Computed values

crystal & space group & case & functional & result \\
\hline
Cd4Se3S & Pm-3m & neutral Se vacancy, 32-atom cell, from the pure elements & DFT-r2SCAN & formation energy 2.38 eV \\
TeSe3 & Im-3m & - & PET-OMAD-S (machine-learned potential) & volume 23.9 Å³/atom \\
Pd$_2$Pt$_3$ & C2/m & (001) facet, 8.7 Å thick film & WC & calculated band gap 0.00 eV \\
GaMgO$_4$Sc & R3m & (11$\bar{2}$0) facet, 5.0 Å thick film & DFT-PBE & surface energy 1.21 J/m2 \\